{"formula": "orthorhombic Nb4Ta5(001)", "sg": "Fmmm", "xc": "DFT-r2SCAN", "r²SCAN adsorption energy of H [eV]": -1.07, "r²SCAN adsorption energy of Cl [eV]": -2.65, "r2SCAN-calculated ΔΔE_ads(H − Cl) [eV]": 1.58}
{"formula": "cubic Al5Sc3O12", "sg": "Ia-3d", "xc": "DFT-HSE06", "calculated Eg^dir [eV]": 5.87}
{"formula": "Ca3Al2O6", "sg": "P1", "xc": "DFT-HSE06", "magnetization M [Bohr magnetons per atom]": 0.00}
{"formula": "orthorhombic Sc7Ge2Te2(010)", "sg": "Imm2", "xc": "DFT-r2SCAN", "WF [eV]": 3.70}
{"formula": "triclinic FeMn4Sr7Sb4O24", "sg": "P1", "xc": "DFT-HSE06", "calculated band gap [eV]": 1.80}
{"formula": "tetragonal Cu15La16LiSb32", "sg": "I-42m", "xc": "r2SCAN+rVV10", "magnetization M [Bohr magnetons per atom]": 0.00}
{"formula": "stannite InZn2CuS4", "case": "Li-for-In substitution", "xc": "the study of a defect (r2SCAN, against HSE06's band edges, with one trapped carrier's self-interaction removed)", "defect formation energy E_f (EF at midgap, most favorable chemical potentials) [eV]": 1.06}
{"formula": "hexagonal BeHfSi(11-24)", "sg": "P63/mmc", "xc": "DFT-r2SCAN", "specific surface energy [J/m2]": 2.19}
{"formula": "trigonal Hg2InB3C16N16", "sg": "P3m1", "xc": "HSE06+D3", "cell volume per atom [Å³/atom]": 18.4}
{"formula": "scheelite-type lead tungsten oxide", "sg": "I41/a", "xc": "DFT-r2SCAN", "STH level depth [eV]": 1.01, "self-trapped hole (STH) binding energy [eV]": 0.27, "STH level depth on oxygen [eV]": 0.00}
{"formula": "orthorhombic PtCaGe2", "sg": "Immm", "xc": "DFT-r2SCAN", "shear modulus G [GPa]": 46, "Young's modulus [GPa]": 119}
{"formula": "orthorhombic Ta2LaN4", "sg": "Pnma", "xc": "DFT-r2SCAN", "ρ_calc [g/cc]": 10.55, "energy relative to competing phases [meV per atom]": 52, "energy of cohesion [eV atom⁻¹]": 6.97, "electronic DOS g(EF) [per eV per atom]": 0.38}
{"formula": "rhombohedral AuNi3Si6", "sg": "R-3m", "xc": "DFT-r2SCAN", "ρ_calc [g/cc]": 6.59, "energy relative to competing phases [meV per atom]": -9, "energy of cohesion [eV atom⁻¹]": 4.88, "electronic DOS g(EF) [per eV per atom]": 0.15}
{"formula": "cubic Pd2Zr4N", "sg": "Fd-3m", "xc": "DFT-r2SCAN", "ρ_calc [g/cc]": 8.07, "energy relative to competing phases [meV per atom]": 0, "energy of cohesion [eV atom⁻¹]": 6.11, "electronic DOS g(EF) [per eV per atom]": 0.65}
{"formula": "rhombohedral strontium zirconium trioxide(11-20)", "sg": "R3m", "xc": "band alignment in G0W0 (on r2SCAN's bands)", "remark": "the crystal distorts in a learned potential", "IP (G0W0) [eV]": 7.35, "G0W0 electron affinity of the most stable surface [eV]": 1.74}
{"formula": "cubic AgRuPr4", "sg": "F-43m", "xc": "r2SCAN+rVV10", "formation energy from the elements [eV atom⁻¹]": -0.19}